{"compound": "Ta4NbIn", "space_group": "C2/m", "method": "r²SCAN", "mean net atomic charge of Ta from Bader analysis [e]": 0.12, "mean net atomic charge of Nb from Bader analysis [e]": 0.20, "mean net atomic charge of In from Bader analysis [e]": -0.69}
{"compound": "Sr3MgGe2O8", "space_group": "C2/c", "method": "r²SCAN", "me* (DOS) [m_0]": 0.41, "effective density of states at the conduction band edge at 300 K [cm^-3]": 6.7e+18, "energy offset of the second conduction band from the first [eV]": 0.83, "hole effective mass [m_0]": 5.2, "effective hole mass for density of states calculations [m_0]": 9.0, "hole effective density of states (Nv) at 300 K [cm^-3]": 6.7e+20}
{"compound": "AgBi2RuO8", "space_group": "Cmmm", "method": "r²SCAN", "bandgap calculated with spin–orbit coupling (SOC) [eV]": 0.00}
{"compound": "CsMnS2", "space_group": "C2/m, no. 12", "method": "r²SCAN+rVV10", "max. atomic-sphere spin moment ms [μB]": 3.19}
{"compound": "Li2NpBr6", "space_group": "P-31m, no. 162", "method": "r²SCAN+rVV10 shifted to the HSE06 gap", "index of refraction at 589 nm for light polarized perpendicular to the c-axis": 1.95, "refractive index at 589 nm for light polarized along c": 1.91}
{"compound": "BaLaAgO3", "space_group": "P21/m", "method": "r²SCAN", "4d-projected electron count per Ag site in the occupied bands": 9.7, "occupied Ag 4d band center relative to the valence band maximum [eV]": -2.57, "5p-projected electron count per Ba site in the occupied bands": 5.9, "occupied Ba 5p band center relative to the valence band maximum [eV]": -10.84, "5d-projected electron count per La site in the occupied bands": 1.2, "occupied La 5d band center relative to the valence band maximum [eV]": -1.81}
{"compound": "Cu9Ti2O6(B2O5)2(BO3)2", "space_group": "P-1", "method": "r²SCAN+U", "nearest-neighbour B–O distance [Å]": 1.34, "nearest-neighbour Ti–O distance [Å]": 1.84, "nearest-neighbour Cu–O distance [Å]": 1.87}
{"compound": "CsScUS5", "space_group": "Cmcm", "method": "r²SCAN+rVV10", "mean Cs Bader volume [Å³]": 34.9, "mean Sc Bader volume [Å³]": 10.2, "mean U Bader volume [Å³]": 18.4, "mean S Bader volume [Å³]": 28.3}
{"compound": "Y2CuAl2", "space_group": "C2/m, no. 12", "method": "r²SCAN", "4d-projected electron count per Y site in the occupied bands": 2.0, "normalized first moment of the occupied Y 4d projected density of states about EF [eV]": -1.70, "3d-projected electron count per Cu site in the occupied bands": 9.7, "normalized first moment of the occupied Cu 3d projected density of states about EF [eV]": -3.24, "3p-projected electron count per Al site in the occupied bands": 2.5, "normalized first moment of the occupied Al 3p projected density of states about EF [eV]": -1.91}
{"compound": "VMnB4", "space_group": "I-4m2", "method": "r²SCAN", "interband ε2 at 0.5 eV": 61, "interband ε2 at 0.75 eV": 49, "interband ε2 at 1 eV": 39, "interband ε2 at 1.25 eV": 32, "interband ε2 at 1.5 eV": 28, "interband ε2 at 2 eV": 23}
{"compound": "Y2IrPd3Ge4", "space_group": "P-4m2, no. 115", "method": "r²SCAN", "PDOS(EF) of yttrium 4d orbitals per eV per atom of Y": 0.73, "PDOS(EF) of iridium 5d orbitals per eV per atom of Ir": 0.73, "PDOS(EF) of palladium 4d orbitals per eV per atom of Pd": 0.26, "PDOS(EF) of germanium 4s orbitals per eV per atom of Ge": 0.053, "PDOS(EF) of germanium 4p orbitals per eV per atom of Ge": 0.34}
{"compound": "Zr3IrC", "space_group": "Cmcm, no. 63", "system": "193Ir Mössbauer spectrum", "method": "r²SCAN", "δIS (Ir, rel. to Ir metal) [mm/s]": 2.27}